[HSE06 with independent particles, at 420 nm] double perovskite Ba2ErSbO6, wavelength: 420 (remark: 4f levels left out): n at 420 nm (HSE06, for ħω < direct Eg) = 1.956, refractive-index anisotropy Δn at 420 nm from the HSE06 electronic structure (when below the direct energy gap) = 0.000